Calculated properties

| crystal | symmetry | case | functional | remark | calculated energy band gap [eV] | experiment |
|---|---|---|---|---|---|---|
| Cu2 Se4 Si1 (101) surface | I-42m | 14.2 Å thick film | PBEsol+DMFT | - | 0.0 | - |
| Hg5S3Se2 | C2 | (100) surface, 14.2 Å film | HISS+SOC | - | 1.7 | - |
| Hf1 In2 O5 | - | (001)-oriented film, thickness t ≈ 11 Å (ordered-cell indices), Ga substitution at the outermost In sites | rev-vdW-DF2 | - | 2.2 | - |
| Co1 Ge1 Pt1 | P3m1 | - | r2SCAN | doubtful: it relaxed to a cell whose proportions differ from the given one's by over 8% | 0.0 | - |
| K1 Na2 Sb1 | - | (110)-oriented film, around 8 angstroms thick, outermost sodium swapped out for lithium | HSE06 | - | 0.9 | - |
| Cd3Zn2S5 | - | (100) film, about 8 Å thick ({110} on the underlying cubic axes), with Se for the outermost S | sX-LDA | - | 2.4 | - |
| Cu4Al | - | (110) film, about 12 Å thick ({210} on the underlying cubic axes), with Ir for the outermost Cu | HISS | - | 0.0 | - |
| C2 N1 Ta4 (11-20) surface | R-3m | 7.8 Å thick film | LDA | - | 0.0 | - |
| Cs1 La1 Se1 Te1 | R3m | - | MN15 | - | 3.3 | - |
| Ge2 O6 V1 (001) surface | C2/c | 10.4 Å thick film | HSE06 | doubtful: the run may have ended in a false, metastable or unconverged electronic or spin state | 0.0 | - |
| Cu2InAlS4 | I-42m | (100) surface, 8.1 Å film | HSE06 | - | 1.5 | - |
| Ge1 Se1 Sn1 Te1 (11-20) surface | R3m | 10.5 Å thick film | HSE06@PBE | - | 0.9 | - |
| Mg3 Sc1 Y2 (110) surface | P4/mmm | 7.8 Å thick film | r2SCAN | - | 0.0 | - |
| B2 uranium antimonide (110) surface | - | 13.0 Å thick film | PBEsol+SOC | - | 0.0 | bulk USb (NaCl type, Fm-3m): band gap 0 eV (metallic, no gap) |
| CuZrP2 | P4/nmm | (100) surface, 5.3 Å film | HSE06 | - | 0.0 | - |
| Ag1 Pd1 Sn2 (11-20) surface | P-3m1 | 10.4 Å thick film | r2SCAN | - | 0.0 | - |
| Fe5 Ga1 (100) surface | C2/m | 6.9 Å thick film | r2SCAN | - | 0.0 | - |
| Ag2 Bi1 Sb1 Se4 (110) surface | Imma | 14.3 Å thick film | r2SCAN | - | 0.4 | - |
| Ta2WMo3N4 | P4mm | (110) surface, 8.5 Å film | HSEsol | - | 0.0 | - |
| Co3 W1 (100) surface | I4/mmm | 3.6 Å thick film | PBEsol | - | 0.0 | - |
| Al4 Ca3 O10 Sr1 | P1 | - | TPSSh | - | 4.6 | - |
| Cu2CdSiTe4 | Aem2 | - | r2SCAN | - | 0.0 | - |
| Al2 La1 Y4 (10-11) surface | R-3m | 13.5 Å thick film | HSE06 | - | 0.0 | - |
| Cr1 N4 Ti3 (11-20) surface | R-3m | 5.9 Å thick film | PBEsol | doubtful | 0.0 | - |